Calculated properties

r2SCAN predicts that Cl on O's site in amorphous In-Ga-Zn oxide (In:Ga:Zn = 5:1:3) (at an O site originally bonded to Zn at 1.99 Å, In at 2.08 Å, Zn at 2.12 Å, In at 2.19 Å, Fermi level at the conduction band minimum, against ½Cl2 and ½O2) (remark: a learned potential made the glass; not checked against measurements; one site in one model; may include the glass's own relaxation; in a larger cell the conduction band may take its electrons; includes a lasting rearrangement of the glass) has a defect formation energy, q = -1 of 3.53 eV.

harmonic transition-state theory on optB88-vdW//rev-vdW-DF2 predicts that the BN dissociation step (BN* → B* + N*) on PtSi(011) with Si termination in the b < a < c setting (remark: the same calculation in rev-vdW-DF2 missed its lab check on barriers; the surface itself rearranges; the barrier may be far too high, as the path may not begin at the reactant's lowest pose) has a log10 k$_{fwd}$ (s⁻¹) at 200 °C of -14.6, a log10 k$_{fwd}$ (s⁻¹) at 300 °C of -9.8 and a log10 k$_{fwd}$ (s⁻¹) at 400 °C of -6.5.

r2SCAN on r2SCAN+rVV10 geometries gives an O atom (bonded to H and O) of intact adsorbed H2O2 on adsorbate-free Ir(111) (surface coverage 0.98 nm⁻²) (remark: at best metastable, as a reacted form is lower) a ground-state Bader charge of O of -0.57 e, a QTAIM charge of O in the presence of the core hole, including the hole's charge of -0.50 e and a Bader electron gain ΔN of the adsorbate in response to core ionization (overestimates the transferred charge) of 0.80.

harmonic transition-state theory on rev-vdW-DF2 gives CCHCC* → CHC* + C2* on Al/Co-terminated CoAl(110) (remark: this method missed its lab check on barriers) a log10 k$_{fwd}$ (s⁻¹) at 200 °C of 0.2, a log10 k$_{fwd}$ (s⁻¹) at 300 °C of 2.3 and a log10 k$_{fwd}$ (s⁻¹) at 400 °C of 3.8.

r2SCAN predicts that the Co adatom on Si-terminated fluorite CoSi2(311) (ideal cut, lowest-energy termination) (remark: not checked against measurements; its lowest form is Si vacancy plus Si adatom plus Co adatom; this ideal face wouldn't be stable in equilibrium) has an imaginary frequency at the top of the migration barrier along [0-11], given as a positive number of 1.2 THz.

r2SCAN + Boltzmann transport with a constant mean free path gives LaRhSi$_3$ (#107) (r2SCAN-relaxed structure) (remark: this method missed its lab check; the bands' parts of the mean Hall coefficient nearly cancel, so unequal scattering could change even its sign) an ordinary Hall coefficient for B ∥ a and ω$_{cτ}$ ≪ 1 at 295 K (R$_H$ < 0 for electrons) of 0.467 ×10⁻¹⁰ m³/C, a weak-field ordinary Hall constant at 295 K for a c-axis field (positive if hole-like) of 2.19 ×10⁻¹⁰ m³/C and an ordinary Hall coefficient R$_0$ in the weak-field limit at 295 K, averaged over directions (negative for electron-like carriers) of 1.04 ×10⁻¹⁰ m³/C.

HSE06-D3//r2SCAN+rVV10 predicts that CF$_4$ on monoclinic HfO$_2$(001) after fluorination to 7.6 bridging F per square nanometre (adsorbed without dissociation, 0.95/nm²) (remark: not checked against measurements; one of several forms of this termination; the surface is metastable, as it has a lower form) has an adsorption energy (negative if bound) of -0.26 eV.

r2SCAN+rVV10 gives the Cr(CO)$_6$/C54-TiSi$_2$(001) adsorption system with a bare substrate (adsorbed without dissociation, 0.64/nm²) (remark: not checked against measurements; the thin slab distorts; the surface is metastable, as it has a lower form) an adsorption energy (negative if bound) of -2.81 eV.

ωB97M-V/SMD//B3LYP-D4 gives the aqueous cleavage of the Si-N bond of Si(NH2)F2-N(SiH3)2 (a cluster model of silicon nitride) by F⁻ (3 further explicit waters, etchant at 1 mol/L, associative path) (remark: this method missed its lab check; the change with temperature is unreliable; probably overstates the barrier, as another protonated group would leave first; ωB97M-V's Si-N barriers are far below those from measured etch rates) a Δ‡G at 80 °C (greatest increase from the reactants or any preceding local minimum) of 72.9 kJ mol⁻¹ and a log10 of the Eyring rate constant per bond (s⁻¹) at 80 °C and 1 M etchant of 2.1.

HSE06 on r2SCAN geometries gives substitutional Mn on the Ga site at a pure-screw threading dislocation (b = c) in GaN (gallium(III) nitride) (#186) (pure screw, b = [0001] along its own line, minimum-energy core found, single defect in a cell 10.4 Å long along the line) (remark: the same calculation in r2SCAN missed its lab check in Si) a defect–dislocation interaction energy, attraction counted as positive, Fermi energy 1.36 eV above the valence band edge of 2.01 eV and a defect–dislocation interaction energy, attraction counted as positive, Fermi energy 3.07 eV above the valence band edge of 1.05 eV.

LAK on r2SCAN geometries predicts that an O atom (bonded to 3 In; 4.00 Å from the defect) at an O vacancy holding one H (charge +1; as H on metal; the missing O was bonded to 2 In and 1 Ga; nearest metals Ga at 2.0 Å, In at 2.4 Å, In at 2.7 Å, In at 3.1 Å and In at 3.3 Å) in amorphous 10:1:1 indium-gallium-zinc oxide (remark: such values missed their lab check; a learned potential made the glass) has a nuclear quadrupole coupling constant C_Q of ¹⁷O of 2.68 MHz.

transition-state theory on PBE0-D3(BJ) gives the gas-phase reaction MoCp(allyl)(CO)2 + H2 → MoCpH(CO)2 + propene (remark: not checked against measurements; oxidative addition wasn't searched) a log10 of the pseudo-first-order rate constant in s⁻¹ at 100 Pa of co-reactant and 200 °C of -17.7, a log10 of the pseudo-first-order rate constant in s⁻¹ at 100 Pa of co-reactant and 300 °C of -13.9 and a log10 of the pseudo-first-order rate constant in s⁻¹ at 100 Pa of co-reactant and 400 °C of -11.2.

HSE06 predicts that Re$_2$N (#194) (r2SCAN-relaxed structure) has a ρ₀λ product along a (constant mean free path approximation) of 10.2 ×10⁻¹⁶ Ω m², a resistivity–mean free path product for transport along c, constant-λ approximation of 14.1 ×10⁻¹⁶ Ω m² and a ρ×λ figure of merit (constant mean free path, from the isotropic average of the conductivity tensor) of 11.3 ×10⁻¹⁶ Ω m².

transition-state theory on r2SCAN+rVV10 predicts that MoOCl4 adsorbed on a full inhibitor layer of bis(dimethylamino)dimethylsilane (bound by SiMe2(NMe2)2 → SiC6H17N2* + ½ H2; 2.0 per nm²), less one molecule per cell, on bare Mo(110) (1.54 nm² cell, gas at 10 Pa) (remark: not checked against measurements; with estimated vibrations) has a log10 of the fractional coverage of physisorbed or chemisorbed intact molecules in equilibrium with the gas at 400 °C, not counting reactions of 0.0.

TASK on r2SCAN geometries predicts that C2/m β-Ga$_2$O$_3$ with 8.33% Hf-for-Ga substitution (3.2×10²¹ dopants per cm³) (r2SCAN cell dimensions of the dopant-free crystal, periodic neutral dopants on 6-coordinate sites with O ligands, spin-orbit effects excluded) (remark: the same calculation in HSE06 missed its lab check) has a computed band gap change of the undoped host at the same electron concentration in a jellium background of -0.112 eV, an absorption-edge upshift ΔE (undoped host + jellium, same electron concentration n) of 1.733 eV, a m*$_e$,opt of the undoped host at matched carrier density with jellium compensation of 0.593 m_0 and an unscreened plasma frequency of the undoped host with the same number of electrons in a jellium background of 2.72 eV.

B3LYP-D4/C-PCM gives the first intermediate in the aqueous cleavage of the Si-C bond of Si(NH2)3-CH2SiH3 (a cluster model of SiCN) by acid hydrolysis with H3O⁺ (3 further explicit waters, etchant at 1 mol/L, associative path; at this point: adduct) a r(Si–C_leaving) of 1.877 Å, a length of the new Si-O bond of 1.661 Å and an angle between the newly bound group and the leaving group at the reaction center of 117 degrees.

B2GP-PLYP-D3(BJ)//ωB97X-D3(BJ) predicts that the gas-phase dissociation AlBr3(OMe2) → AlBr2(OMe2) + Br (remark: not checked against measurements) has a bond cleavage energy at 0 K of 4.54 eV.

r2SCAN with semicore states predicts that a Ga atom (bonded to 4 O at 1.79 to 1.94 Å) (the higher in coupling of 2 such) in a-GaZnO (Ga:Zn = 1:5) (quenched sample no. 2, free of defects) (remark: such values missed their lab check; a learned potential made the glass; the sign means little, as η is near 1) has a ⁷¹Ga NMR quadrupolar coupling parameter C_Q of -21.5 MHz.

HSE06 predicts that W at the Zr position (WZr) in ferroelectric orthorhombic zirconium oxide (μ$_i$ = μ$_i$(pure element) for every species) (remark: a hybrid suits this metal reservoir poorly; not checked against measurements) has a formation energy (E$_F$ = E$_g$/2) of 5.07 eV, a lowest-formation-energy charge state at midgap of 2 e, a formation energy at the VBM for charge state +2 of -0.45 eV, a formation energy at the VBM for charge state +1 of 2.67 eV, a formation energy at the VBM for charge state 0 of 6.14 eV and a formation energy at the VBM for charge state -1 of 10.81 eV.

r2SCAN predicts that an O atom (bonded to 2 In and 2 Zn; 2.81 Å from the defect) at an O vacancy holding two H (charge +2; as one H on metal and a hydroxyl; the missing O was bonded to 2 In, 1 Ga and 1 Zn; nearest metals Ga at 2.0 Å, In at 2.2 Å, Zn at 2.5 Å, In at 2.5 Å and Zn at 3.2 Å) in InGaZnO$_4$ in the amorphous state (remark: not checked against measurements; a learned potential made the glass; without the cell's charged background, about 0.2 eV higher per unit of positive charge; with the core hole its sign may differ) has an initial-state oxygen 1s core-electron binding energy minus its mean value in the film without defects of 0.15 eV and an initial-state ΔBE(O 1s) vs. the same atom without the defect of 0.34 eV.

r2SCAN+rVV10//rev-vdW-DF2 predicts that EtCp adsorbed on Co(0001) (remark: the same calculation in rev-vdW-DF2 missed its lab check) has an E$_f$ (vs. CH$_4$(g), H$_2$(g)) of 6.15 eV.

PBEsol + Boltzmann transport with a constant mean free path gives YPd2Si2 (I4/mmm) (r2SCAN structure) (remark: not checked against measurements) a Δρ$_⊥$/ρ$_0$ (orbital, averaged over three axes, Bλ = 100 T·nm) of 0.75 %, a Δρ$_⊥$/ρ$_0$ (orbital, averaged over three axes, Bλ = 1000 T·nm) of 24 %, a longitudinal Lorentz-force magnetoresistance Δρ/ρ$_0$ (three-axis mean, B × mean free path = 100 T nm) of 0.30 % and a longitudinal Lorentz-force magnetoresistance Δρ/ρ$_0$ (three-axis mean, B × mean free path = 1000 T nm) of 12 %.

ωB97M-V//ωB97X-D3(BJ) predicts that the pre-reaction complex of the gas-phase silylation CuCl + SiHCl$_3$ → Cu(SiCl$_3$) + HCl (calculated as a singlet) (remark: not checked against measurements) has a relative enthalpy at 298 K (vs. separated reactants) of -74.0 kJ mol⁻¹.

r2SCAN+rVV10//rev-vdW-DF2 gives the surface reaction TaCl* + H* → Ta* + HCl* on the Si-terminated TaSi$_2$(10-12) surface (remark: the same calculation in rev-vdW-DF2 missed its lab check) an activation energy relative to the separately adsorbed reactants of 3.30 eV.

PBEsol on r2SCAN geometries gives Co diffusing by the vacancy mechanism in Ru (ruthenium metal) (#194) (substitutional on the Ru site, paired with V_Ru) (remark: the same calculation in r2SCAN missed its lab check on differences between solutes) an activation energy of diffusion with equilibrium vacancies of 5.06 eV and an activation energy of diffusion at a fixed vacancy concentration of 2.02 eV.

PBEsol on rescaled r2SCAN geometries gives an unsupported 0.8-nm-thick nanosheet with (100) faces, made of CuAl$_2$ (copper dialuminide) (#140) (8-layer slab, Al-terminated on both sides, outermost Al–Al interlayer spacing 1.09 Å before relaxation, transport along [001] at 300 K) (remark: not checked against measurements) a ballistic conductance per unit width at E − E$_F$ = -0.2 eV of 9.00 G₀/nm, a ballistic conductance per unit width at E − E$_F$ = -0.1 eV of 8.80 G₀/nm, a ballistic conductance per unit width at E − E$_F$ = +0.1 eV of 8.62 G₀/nm and a ballistic conductance per unit width at E − E$_F$ = +0.2 eV of 9.78 G₀/nm.

DD-r2SCAN predicts that a vacancy–O defect pair (V$_{Ge}$–O$_{i}$) in Ge (germanium) (most favourable atomic arrangement for each defect charge) has an E(0/−1) - E$_{VBM}$ of 0.25 eV, a d(E$_T$ − E$_V$)/dp, 0/-1 level of 14 meV/GPa and a pressure dependence of the (0/-1) level depth below E$_C$, d(E$_C$ − E$_T$)/dP of 34 meV/GPa.

optB86b-vdW on r2SCAN geometries gives a neutral C vacancy in TiC (Fm-3m) (rich limits set by the pure elements or spontaneous vacancies, ignoring other compounds) (remark: not checked against measurements) an energy of formation at Ti-rich chemical potentials of 0.00 eV and an energy of formation at C-rich chemical potentials of 0.86 eV.

HSE06 gives LuRu$_2$Si$_2$ (#139) (r2SCAN-relaxed structure) a ρ₀λ product along a (constant mean free path approximation) of 16.4 ×10⁻¹⁶ Ω m², a resistivity–mean free path product for transport along c, constant-λ approximation of 10.2 ×10⁻¹⁶ Ω m² and a ρ×λ figure of merit (constant mean free path, from the isotropic average of the conductivity tensor) of 13.6 ×10⁻¹⁶ Ω m².

rev-vdW-DF2 predicts that cyclo[CCCH$_2$CHCCCHCH$_2$]* on Rh(211) (remark: this method missed its lab check) has an E$_f$ (vs. CH$_4$(g), H$_2$(g)) of 7.54 eV.

ωB97M(2)//PBE0-D3(BJ) gives the gas-phase reaction Te(NHtBu)2 → Te(NH2)(NHtBu) + Me2C=CH2 (remark: not checked against measurements) a ΔH‡_298K for a single step of 278.3 kJ mol⁻¹.

ωB97M-V/SMD//B3LYP-D4 predicts that hydrolytic cleavage of the silicon–nitrogen bond of the SiBN model compound Si(NH$_2$)$_3$-NHBH$_2$ facilitated by aqueous H$_3$PO$_4$ (3 further explicit waters, etchant at 1 mol/L) (remark: this method missed its lab check) has a complexation free energy at 25 °C (reactant complex minus separated reactants) of -10.8 kJ mol⁻¹ and a ΔG of the product complex vs. separated reactants (25 °C) of -92.0 kJ mol⁻¹.